First-principles data

According to PBE+U, Eu1 Pd1 Sc2 Si3 (#62) has a net magnetic moment of 1.02 μB per atom.
According to r2SCAN, Mn2AgF6 (P321) has a net magnetic moment of 1.00 μB per atom.
At the revPBE level, Ag1 Cr1 O4 Sr2 (#123) (remark: not the ground state) shows a net magnetic moment of 0.49 μB per atom.
At the r2SCAN level, Co1 Cs2 F6 Li1 (#166) (ε_biax = +2% in the (0001) plane) shows a net magnetic moment of 0.40 μB per atom.
At the PBE level, O5 V1 W1 (#107) (at 6 gigapascals) (remark: doubtful) shows a net magnetic moment of 0.02 μB per atom.
According to PBEsol, Hf2 O8 Ti1 V1 (#3) (lattice fixed to that of TiHf2NbO8) has a net magnetic moment of 0.08 μB per atom.
According to LAK, TbAg2Ga (Fm-3m) has a net magnetic moment of 1.51 μB per atom.
At the PBE level, Mn1 S1 (#129) (at 2 gigapascals) shows a net magnetic moment of 0.65 μB per atom.